Calculated properties

Crystal	Functional	Lowest optical phonon at the zone centre (negative if imaginary) [cm⁻¹]	Mean electronic relative permittivity	Long-wavelength refractive index (mean over directions)
wolframite-type gallium tantalate	r²SCAN	116.0	4.624	2.150